Computed values

With transition-state theory on rev-vdW-DF2//r²SCAN+rVV10 (no better than guessing on published processes), we obtain for the initial uptake of MoCl5 after the inhibitor 1,3-dimethylimidazol-2-ylidene (100 Pa; a layer with a one-molecule gap in each cell wherever it stays) on pristine W(110) compared with an amorphous Si$_{3}$N$_{4}$ surface carrying 4.3 NH$_{2}$ and 4.3 NH groups per nm² (precursor at 10 Pa) (remark: this method missed its lab check on sticking probabilities; first steps on ideal surfaces, not a film's selectivity; one patch of a glass that a learned potential made; the limits are for a further step that takes 1 s or no time; the slab has a lower form; this approach missed its lab check on selectivity; uptake on Si3N4 may be too high; uptake on W(110) may be too high) a log10 uptake-rate ratio, W(110) over Si$_{3}$N$_{4}$, at 550 °C (lower bound) of 0.4 and an orders of magnitude by which uptake on W(110) is faster than on Si$_{3}$N$_{4}$ at 550 °C, upper limit of 1.4.

With DFT (r2SCAN), we obtain for Al-site Cu in Al$_{3}$YN$_{4}$ (Cm) (an ordered alloy, on the 2a site with 4 N neighbours at a mean 1.96 Å) (remark: this charge state isn't settled) a Bader charge on Cu for defect charge state q = 0 of 0.84 e.

Calculations on polar o-ZrO$_{2}$ co-doped with cation-site Ga (6.25%) and anion-site F (3.12%) (stress-free, one quasi-random Zr30Ga2O62F2 cell, single domain, axis 1 the long one and 3 along the polarization as counted from fluorite) with hybrid DFT (HSE06) (remark: not checked against measurements) yield an elastic constant C$_{44}$ of 81 GPa, an elastic constant C$_{55}$ of 63 GPa and an elastic constant C$_{66}$ of 102 GPa.

With r²SCAN on r²SCAN+rVV10 geometries, we obtain for the reaction Si-O + H2O → Si-OH + H-O of one molecule with one Si-O bond in organosilica glass (SiCOH) with Si:CH3 = 3:1 (model composition Si$_{30}$C$_{10}$O$_{55}$H$_{30}$) (at one 1.63 Å bond picked for a low product, with the attacked Si bonded to 3 O and 1 C, and the leaving O to 2 Si at an angle of 151° to the bond) (remark: not checked against measurements; the glass is a bond-switching model) a relative energy ΔE of the reactant complex (free gas + empty glass = 0) of 0.18 eV.

Calculations on a kink in the [001]-directed step bounding the (110) terrace of Mo (Im-3m) (unreconstructed, from the vicinal (14 7 -1) surface with kinks 10.9 Å apart and terraces 6.6 Å wide, for the Mo atom with 7 neighbours within 3.25 Å) with DFT (PBEsol) yield an outward displacement from the bulk position normal to the vicinal surface of -0.24 Å, an average bond length change relative to bulk of -4.0 % and an occupied d-band center relative to the Fermi level of -2.13 eV.

Calculations on a free pair of neutral silicon and krypton atoms (lowest electronic state found, classical scattering by the repulsive part of the potential, by centre-of-mass energy) with scalar-relativistic ωB97M-V (remark: not checked against measurements) yield a transport cross-section σ$_{tr}$ at E = 100 eV of 3.91 Å², a transport cross-section σ$_{tr}$ at E = 300 eV of 2.16 Å², a transport cross-section σ$_{tr}$ at E = 1000 eV of 1.04 Å² and a transport cross-section σ$_{tr}$ at E = 3000 eV of 0.480 Å².

With transition-state theory with Eckart tunneling on ωB97M-V//ωB97X-D3(BJ), we obtain for the gas-phase protolysis Pt(MeCp)(CH3)3 + HN(CH3)2 → Pt(N(CH3)2)(MeCp)(CH3)2 + CH4 (remark: this method missed its lab check on rates) a log10 per-collision reaction probability (HPL, 100 °C) of -32.1, a log10 per-collision reaction probability (HPL, 200 °C) of -26.8, a log10 per-collision reaction probability (HPL, 300 °C) of -23.2 and a log10 per-collision reaction probability (HPL, 400 °C) of -20.6.

Calculations on a surface Co atom (bonded to H and 9 Co; level with the adsorbate-free surface's top heavy atom; one of 2 alike) beside the adsorbed product of the step EtSH → SEt* + H* (EtSH dissociates at a bond to H) on clean (0001) surface of cobalt (coverage 1.19 per nm²) with RPBE ΔSCF on r²SCAN+rVV10 geometries (remark: its lab check passed, but had no case like this; the product may have lower forms; about the mean of a spin-split line) yield a Co 2p3/2 relative binding energy (substrate line set to zero) of -0.10 eV.

Calculations on Si replacing Co at the Σ3 (112)[1-10] symmetrical tilt grain boundary in C1 CoSi$_{2}$ (one antisite atom per 1.04 nm²) with RPBE (remark: not checked against measurements; the fracture surfaces are metastable) yield a Rice-Wang change in work of separation per antisite atom, with the antisite atom at its most stable site on either fracture surface (negative = embrittling) of -1.30 eV.

With hybrid DFT (HSE06), we obtain for an interstitial H atom complexed with C-site O in 4H-SiC (P6$_{3}$mc) (4H polytype, charge 0, spin 1/2, on the quasi-cubic site of C, about C1 symmetry, nucleus: C with 4 Si at 1.88 to 1.89 Å, 4.66 Å from the atom with the most spin) (remark: this charge is never the stable one) a Voronoi atomic spin population ρ of 0.015 electrons, a s-projected spin magnetization within the atom's PAW sphere of 0.002 electrons and a local p-channel spin population (PAW-sphere projection) of 0.006 electrons.

Calculations on the homogeneous gas reaction Al(CH$_{3}$)$_{3}$ + CH$_{3}$ → Al(CH$_{2}$)(CH$_{3}$)$_{2}$ + CH$_{4}$ (abstraction route) with ωB97M-V//ωB97X-D3(BJ) yield an Eckart tunnelling factor κ at 100 °C for the highest TS of 8, an Eckart tunnelling factor κ at 200 °C for the highest TS of 3.3, an Eckart tunnelling factor κ at 300 °C for the highest TS of 2.2 and an Eckart tunnelling factor κ at 400 °C for the highest TS of 1.8.

With DFT (r2SCAN), we obtain for (Ca, Hf)-codoped w-AlN with Ca on 12.5% and Hf on 12.5% of cation sites (stress-free, one quasi-random Al36Ca6Hf6N48 cell) (remark: not checked against measurements) an a-axis length of 3.261 Å and a cell parameter c of 5.087 Å.